Task: estimate the PBEsol+D3(BJ) result for the Se_Cl defect in PbFCl-type SrFCl (1 out of 8).
Answer: net spin magnetic moment per cell 1 μB and maximum local spin moment 0.638 μB

Q: What does r²SCAN give for Na substituting for Ca in SrCaTi2O6 in I-42m (1 in 4) (remark: doubtful)?
A: The net spin magnetic moment per cell is 0.328 μB and the maximum local spin moment is 0.024 μB.

Q: What does GGA-PBE give for Ta substituting for W in WMoO6 in P4mm (under -1.5% of biaxial strain in the (001) plane, 1 in 4) (remark: doubtful)?
A: The net spin magnetic moment per cell is 0.102 μB and the maximum local spin moment is 0.007 μB.

Task: estimate the GGA-PBEsol result for a neutral Ge vacancy (site 2 of 2) in MgZnGe2Sb4 in I-4 (32-atom cell) (remark: doubtful).
Answer: net spin magnetic moment per cell 0.241 μB and maximum local spin moment 0.006 μB

Q: What does r²SCAN give for the Vac_F^× defect in RbAsF6 (rubidium hexafluoroarsenate(V)) in R-3 (calculated in a cell of 24 atoms)?
A: The net spin magnetic moment per cell is 1 μB and the maximum local spin moment is 0.123 μB.

Task: estimate the PBEsol+U result for the Fe_Ti defect in BaTiO3 (barium metatitanate) in Pmm2 (-3% biaxial strain in the (100) plane, 1/8 doping).
Answer: net spin magnetic moment per cell 4 μB and maximum local spin moment 3.730 μB

Task: estimate the DFT-LDA result for a neutral Cl interstitial in Mg3ICl5 in P31m (27-atom cell).
Answer: net spin magnetic moment per cell 1 μB and maximum local spin moment 0.513 μB

Task: estimate the DFT-LDA result for the Ca_La defect in LaAlO3 (lanthanum aluminium oxide) in Imma (doped with 25% calcium) (remark: doubtful).
Answer: net spin magnetic moment per cell 0.000 μB and maximum local spin moment 0.000 μB

Task: estimate the optB88-vdW result for the Fe_Zn defect in magnesium cadmium zinc sulfide MgCd2ZnS4 in P3m1 (1 out of 4) (remark: doubtful).
Answer: net spin magnetic moment per cell 4 μB

Task: estimate the GGA-PBE result for the Si_Ga defect (site 1 of 2) in indium gallium aluminum phosphide In3Ga2AlP6 in P3m1 (1 out of 6) (remark: doubtful: the moment doesn't fit the electron count, so bands are partly filled on this k-mesh).
Answer: net spin magnetic moment per cell 0.556 μB and maximum local spin moment 0.045 μB

Q: What does GGA-PBEsol give for a neutral Zn vacancy (site 2 of 2) in CdZn2O3 in P63mc (36-atom cell) (remark: doubtful: the moment doesn't fit the electron count, so bands are partly filled on this k-mesh)?
A: The net spin magnetic moment per cell is 0.882 μB and the maximum local spin moment is 0.221 μB.

Task: estimate the GGA-PBEsol result for the Zr_Te^× defect in Li2ZrTeO6 in R3 (calculated in a cell of 40 atoms).
Answer: net spin magnetic moment per cell 1.999 μB and maximum local spin moment 0.284 μB

Task: estimate the DFT-LDA result for N substituting for S (site 4 of 4) in MoSTe in P3m1 (25% N) (remark: doubtful).
Answer: net spin magnetic moment per cell 0.265 μB and maximum local spin moment 0.102 μB

Task: estimate the r²SCAN result for the Te_Cl defect in H4CoO2Cl2 in C2/m (doped with 25% tellurium).
Answer: net spin magnetic moment per cell 5 μB and maximum local spin moment 2.501 μB

Q: What does r²SCAN give for the Vac_K^× defect (12-fold site) in potassium niobium oxide K3NbO8 in I-42m (calculated in a cell of 24 atoms)?
A: The net spin magnetic moment per cell is 1 μB and the maximum local spin moment is 0.094 μB.

Q: What does revPBE give for Pb substituting for Tl in KTlCr2F6 in Fm-3m (1 in 4)?
A: The net spin magnetic moment per cell is 33 μB and the maximum local spin moment is 3.579 μB.